OFR2 predicts that CaPdAu4 in F-43m has a formation energy of -0.4 eV/atom.
HSE06 gives monoclinic MoZn in P21/m (remark: doubtful: it includes the strain energy of another functional's geometry) a formation energy of 0.1 eV/atom.
optB88-vdW gives YScPdCu in F-43m a formation energy of -0.6 eV/atom.
LDA predicts that tetragonal K2CdGeS4 in I-4 has a formation energy of -0.9 eV/atom.
TM gives K3Cu3As2 in R-3m a formation energy of -0.3 eV/atom.
PBEsol gives monoclinic Pt3Ni2 in C2/m a formation energy of -0.1 eV/atom.
r²SCAN gives hexagonal Mg2RuSn in P63/mmc a formation energy of -0.2 eV/atom.
HSE06 gives tetragonal Hf4FeNi in P4/mmm a formation energy of 0.0 eV/atom.
LDA predicts that monoclinic SrNi3ZnAl in P2/m (remark: doubtful: it includes the strain energy of another functional's geometry) has a formation energy of -0.3 eV/atom.
PBEsol gives ZnSnF6 in P312 a formation energy of -2.4 eV/atom.
SevenNet-0 (machine-learned potential) predicts that hexagonal TaTi3CN3 in P-6m2 has a formation energy of -1.3 eV/atom.
LDA gives rhombohedral Mo3WO6 in R3 (remark: doubtful: it includes the strain energy of another functional's geometry) a formation energy of -2.1 eV/atom.